{"formula": "Ge1 Hf1 O8 Sn2", "sg": "No. 35", "xc": "r²SCAN", "static ε_r": 15}
{"formula": "As1 In2 N1", "sg": "No. 115", "case": "-1.6% (001) biaxial strain", "xc": "PBEsol", "density of states within about 0.2 eV of the Fermi energy [states/eV per atom]": 0.230, "average Fermi velocity [10⁵ m/s]": 3.139, "strain energy E_s [meV per atom]": 3.189, "direction-averaged in-plane stress σ_ip (positive for tension) [GPa]": -1.498}
{"formula": "calcium dicarbide-III", "xc": "HSE06", "calculated direct band gap [eV]": 4.077}
{"formula": "LaAuSn", "sg": "P63mc", "case": "+2% biaxial strain in the (0001) plane, other dimensions held", "xc": "HSE06", "strain energy E_s [meV per atom]": 12.70, "direction-averaged in-plane stress σ_ip (positive for tension) [GPa]": 3.692}
{"formula": "Al1 In1 Zn2", "sg": "No. 123", "xc": "BEEF-vdW", "remark": "without LO-TO splitting", "top zone-centre optical mode [1/cm]": 210}
{"formula": "CdZn4SeTe4", "sg": "R3m", "case": "-2.4% biaxial strain in the (10-10) plane", "xc": "HSE06", "average volume per atom [Å3/atom]": 28}
{"formula": "Ga2 N5 Sc3", "sg": "No. 160", "case": "using the Ga2Al3N5 cell parameters", "xc": "LDA", "calculated band-gap energy [eV]": 2.8}
{"formula": "C2 Hf1 N2 Ti3", "sg": "No. 47", "xc": "r²SCAN", "electron-phonon mass enhancement parameter λ": 0.464, "electron mean free path λ (300 K) [nm]": 6.527}
{"formula": "Ag1 Cl6 Cs1 Sn1", "sg": "No. 149", "case": "[11-20], [1-100] shear strain component = +4.5%", "xc": "r²SCAN", "lowest q = 0 optical phonon frequency ν_opt (minus sign if imaginary) [1/cm]": 20.41, "mean electronic dielectric constant ε_∞": 2.611, "static refractive index n(0) averaged over directions": 1.616}
{"formula": "InI", "sg": "Cmcm", "xc": "HSE06", "calculated direct band gap [eV]": 1.873}
{"formula": "Al2 Ga1 Pd1 Sr2", "sg": "No. 187", "xc": "vdW-DF2", "density of states within about 0.4 eV of the Fermi energy [states/eV per atom]": 0.632, "frequency of the highest optical mode at Γ in the computed cell [1/cm]": 266.6, "alloy formation enthalpy from the P-6m2 parent compounds Sr2PdGa3 and Sr2PdAl3 [meV per atom]": -18.06}
{"formula": "Na2GaAlO4", "sg": "I-4", "xc": "PBEsol", "B_0 [GPa]": 76}
{"formula": "Cd1 Ge1 Se4 Zn1", "sg": "No. 82", "xc": "HSE06", "calculated band-gap energy [eV]": 2.5}
{"formula": "wolframite-type InVO4", "sg": "P2/c", "xc": "evGW0@r2SCAN", "calculated direct band gap [eV]": 3.428}
{"formula": "Ba1 Ca1 F6 Hg1", "sg": "No. 44", "xc": "PBEsol", "conduction-band effective mass [m₀]": 0.71}
{"formula": "CdO", "sg": "Fm-3m", "case": "-1.6% uniaxial strain along [001]", "xc": "r2SCAN-L", "density of states within about 0.2 eV of the Fermi energy [states/eV per atom]": 0.155, "average Fermi velocity [10⁵ m/s]": 1.991, "strain energy E_s [meV per atom]": 1.610, "uniaxial stress (tension positive) [GPa]": -2.417}
{"formula": "Sr3BaS4", "sg": "Pm-3m", "xc": "rev-vdW-DF2", "formation energy from the elements [eV/atom]": -2.3}
{"formula": "Nb1 Ta2 W1", "sg": "No. 216", "xc": "TM", "density of states within about 0.2 eV of the Fermi energy [states/eV per atom]": 1.049, "average Fermi velocity [10⁵ m/s]": 6.106}
{"formula": "As1 Ca2 N1 Sr1", "sg": "No. 123", "xc": "HSE06", "lowest q = 0 optical phonon frequency ν_opt (minus sign if imaginary) [1/cm]": 36.03}
{"formula": "Bi1 F4 In1", "sg": "No. 15", "case": "using the LuInF4 cell parameters", "xc": "HSE06", "calculated band-gap energy [eV]": 3.0}
{"formula": "Ta2Ru", "sg": "P-3m1", "xc": "WC", "density of states within about 0.2 eV of the Fermi energy [states/eV per atom]": 0.418}
{"formula": "Hg1 S6 Se2 Zn7", "sg": "No. 156", "xc": "r²SCAN", "remark": "doubtful", "c-axis lattice thermal conductivity at 300 K [W/m-K]": 1.757}
{"formula": "Cd2 Mg1 S3", "sg": "No. 156", "case": "-3% (0001) biaxial strain", "xc": "LDA", "calculated band-gap energy [eV]": 1.5}
{"formula": "In2GaP2Sb", "sg": "I-4m2", "case": "at 1 GPa", "xc": "r²SCAN", "lowest q = 0 optical phonon frequency ν_opt (minus sign if imaginary) [1/cm]": 43.14, "direction-averaged lattice contribution to the thermal conductivity at 300 K [W/m-K]": 12.10, "lattice thermal conductivity κ_⊥ (normal to c) at 300 K [W/m-K]": 14.22, "average lattice thermal conductivity of the isotopically pure crystal at 300 K [W/m-K]": 12.21}
{"formula": "F3 N1 Sr3", "sg": "No. 221", "xc": "PET-MAD-S 1.6 (machine-learned potential)", "G_Hill [GPa]": 42.67, "polycrystalline Young's modulus (Hill) [GPa]": 105.2, "C11 [GPa]": 142.8, "C12 [GPa]": 26.97, "C44 [GPa]": 34.71, "isotropic Poisson ratio (VRH)": 0.233}
{"formula": "WNb3Si3Ge", "sg": "Pm", "xc": "r²SCAN", "remark": "doubtful: differences from other cells or methods may come from unequal k-meshes, smearings or other settings", "ρ(300 K) [μΩ-cm]": 37}
{"formula": "In2 Pt1 Sc3", "sg": "No. 123", "xc": "r²SCAN", "lowest q = 0 optical phonon frequency ν_opt (minus sign if imaginary) [1/cm]": 52.35}
{"formula": "Al1 Na1 Se2", "sg": "No. 15", "case": "+1.6% (001) biaxial strain", "xc": "HISS", "calculated direct band gap [eV]": 4.066}
{"formula": "Al7P4Sb2As", "sg": "P1", "xc": "r²SCAN", "density [g/cm^3]": 3.240, "mean nearest-neighbour distance [angstrom]": 2.422, "lattice parameter a [angstrom]": 6.968, "lattice parameter b [angstrom]": 6.979, "c lattice constant [angstrom]": 6.981, "average distance from Sb to its 4 nearest neighbors [angstrom]": 2.627}
{"formula": "Hf2SnS4Se2", "sg": "Cm", "xc": "LDA", "formation energy from the elements [eV/atom]": -1.3}
{"formula": "elpasolite K2LiAlH6", "case": "-0.8% (001) biaxial strain", "xc": "PBEsol", "calculated band-gap energy [eV]": 2.3}
{"formula": "Be1 Cd1 Ge2 P4", "sg": "No. 82", "xc": "PBEsol", "v_L (polycrystal) [km/s]": 5.915, "transverse sound velocity v_t of the polycrystalline aggregate [km/s]": 3.409, "elastic Debye temperature θ_D [K]": 417.9}